## Mg2Pd (Fm-3m, no. 225)
PBEsol results
remark: without LO-TO splitting
highest-frequency Γ mode without LO–TO splitting: 261 1/cm

## Ni5Pd4Pt (C2/m, no. 12)
SevenNet-0 (machine-learned potential) results
remark: without LO-TO splitting
highest-frequency Γ mode without LO–TO splitting: 219 1/cm